Computed values

InGaSeTe in #156, 2D form, 3L by DFT (LDA) (remark: doubtful) → IP 5.45 eV
Ni2AgSn in #225 by BLYP → density of states within about 0.2 eV of the Fermi energy 0.536 states/eV per atom, avg. Fermi velocity vF 6.469 10⁵ m/s
InAl2P2As (11-20) surface in #156, t_film = 8.0 Å by DFT (PBE) → IP 5.38 eV
Li2ZrWO6 in #146, substitutional Nb impurity at the W site (Nb_{W}), on 1 of 4 sublattice sites by DFT (PBEsol) → total magnetization of the cell 1 μ_B, maximum atom-resolved spin moment 0.159 μ_B
HfZr2N3 in #71, substitutional O impurity at the N site (O_{N}) (site 1 of 2), 6.67% O-doped by DFT (r2SCAN) → density of states within about 0.4 eV of the Fermi energy 0.321 states/eV per atom
Mg2SiGeO6 in R3 by DFT (PBE) → volume per atom 9.5 Å3/atom
In2GaSb3 in Imm2, (100) surface, 9.0 Å film by DFT (PBEsol) → IP 4.57 eV
IrCoSi4 (11-20) surface in #166, t_film = 3.9 Å by DFT (PBE) → density of states within about 0.2 eV of the Fermi energy 0.473 states/eV per atom